Computed values

[transition-state theory on HSE06-D3(BJ)//r²SCAN+rVV10] amorphous Si3N4 with 4.3 NH2 and 4.3 NH per nm², carrying the product of Ru(chd)(CO)3 → Ru(chd)(CO)2* + CO, reaction Ru(chd)(CO)2* + H2 → Ru(chd)(CO)2(H2) (which leaves the surface), 1.16 nm² periodic slab, gas held at 10 Pa (remark: not checked against measurements; its edge-sharing tetrahedra may be unusually reactive; one patch of a glass that a learned potential made; the slab has a lower form): Arrhenius activation energy at 250 °C, relative to the adsorbed state = 0.85 eV, decadic logarithm of the rate coefficient in s⁻¹ for reaction out of the adsorbed state at 250 °C = 4.3, log10 of the reverse rate constant in s⁻¹ at 250 °C = 7.8, kB T² d ln k_des/dT for the gaseous product at 250 °C = 0.65 eV, lg(k_des/s⁻¹) for gaseous product desorption, T = 250 °C = 11.4, log10 of the probability of reaction per gas-surface collision at 250 °C = -8.0
[PBEsol] Re at the Σ13 (431)[-111] symmetric tilt grain boundary in bcc Mo, one solute atom per 1.01 nm² (remark: only its sign in r2SCAN was checked against measurements): solute-induced change in the work of separation per solute atom in the Rice-Wang model, lowest-energy site on either fracture surface (negative = embrittling) = 0.24 eV